When CaMg2CdO4 (space group Cmmm) is calculated with DD-RSH-CAM, the calculated E$_g$ (direct) is 5.991 eV. When orthorhombic BaSrZnF$_6$ (space group Imm2, #44) is calculated with HSE06, the calculated E$_g$ (direct) is 7.180 eV.